Computed values

compound  symmetry  theory  energy relative to the P42/mnm structure [meV/atom]
MgS  F-43m  LDA  -24.21
wurtzite BeO  P63mc  RPA@r2SCAN  -21.36